{"formula": "GaN", "case": "P_N-F_N associate, charge 0", "xc": "DFT-r2SCAN", "remark": "such values missed their lab check", "initial-state N 1s binding-energy shift from the perfect crystal (one atom 2.6 Å from the defect's centre) [eV]": 0.09, "initial-state N 1s binding-energy shift from the perfect crystal (mean over 2 atoms 3.2 Å from the defect's centre) [eV]": -0.31, "initial-state N 1s binding-energy shift from the perfect crystal (one atom 3.3 Å from the defect's centre) [eV]": -0.01, "initial-state N 1s binding-energy shift from the perfect crystal (one atom 3.5 Å from the defect's centre) [eV]": 0.38, "initial-state N 1s binding-energy shift from the perfect crystal (one atom 3.9 Å from the defect's centre) [eV]": 0.05, "initial-state N 1s binding-energy shift from the perfect crystal (one atom 4.0 Å from the defect's centre) [eV]": 0.18}
{"formula": "beta-Si3N4", "sg": "P63/m", "case": "Sb on Si's site, charge -1", "xc": "DFT-r2SCAN", "remark": "such values missed their lab check", "initial-state N 1s binding-energy shift from the perfect crystal (one atom 1.8 Å from the defect's centre, the lower in value of 2 sorts there) [eV]": -0.82, "initial-state N 1s binding-energy shift from the perfect crystal (mean over 2 atoms 1.8 Å from the defect's centre, the higher in value of 2 sorts there) [eV]": -0.70, "initial-state N 1s binding-energy shift from the perfect crystal (one atom 2.6 Å from the defect's centre) [eV]": -2.89, "initial-state N 1s binding-energy shift from the perfect crystal (one atom 2.9 Å from the defect's centre) [eV]": 0.04, "initial-state Si 2p binding-energy shift from the perfect crystal (mean over 2 atoms 2.9 Å from the defect's centre, the lower in value of 2 sorts there) [eV]": -0.58, "initial-state Si 2p binding-energy shift from the perfect crystal (mean over 2 atoms 2.9 Å from the defect's centre, the higher in value of 2 sorts there) [eV]": -0.44}